Crystal & System & Functional & Remark & E(s) − E(0) at s = 0.28 Å [meV per 10-atom cell] & E(s) − E(0) at s = 0.56 Å [meV per 10-atom cell] & E(s) − E(0) at s = 0.84 Å [meV per 10-atom cell] & E(s) − E(0) at s = 1.14 Å [meV per 10-atom cell] & E(s) − E(0) at s = 1.43 Å [meV per 10-atom cell] & E(s) − E(0) at s = 1.7 Å [meV per 10-atom cell] \\
\hline
CuLaP$_{2}$S$_{6}$ monolayer isostructural with monolayer CuInP$_{2}$S$_{6}$ & uniform polarization reversal at fixed lattice, starting with the dipole pointing down, s is the path length over all atoms & r²SCAN+rVV10 & not checked against measurements & 28.3 & 92.4 & 166.3 & 216.4 & 229.1 & 228.5 \\